DFT results

| crystal | system | method | remark | binding energy to the surface (negative if bound) [eV] |
|---|---|---|---|---|
| BCl3 adsorption on NH2- and H-covered Si(100)-2×1, one NH2 and one H per dimer, all NH2 on the same side of the row | coverage 0.85 × 10¹⁴ cm⁻², molecular state | rev-vdW-DF2//r2SCAN+rVV10 | not checked against measurements | -1.43 |
| amorphous SiO2 with 2.1 OSiMe3 and 2.1 OH per nm², with adsorbed HfCl4 | coverage 0.69 × 10¹⁴ cm⁻², molecular state | rev-vdW-DF2//r2SCAN+rVV10 | not checked against measurements; distant slab atoms move, so it may depend on the cell's size; one small patch, and a learned potential made the glass; the surface is metastable, as it has a lower form | -1.15 |
| WF6 adsorbed on amorphous Al2O3 with 7.2 OH per nm² | coverage 0.90 per nm², intact | ωB97M-V//r2SCAN+rVV10 | not checked against measurements; one small patch, and a learned potential made the glass; the surface is metastable, as it has a lower form; a bond of the surface opens | -1.43 |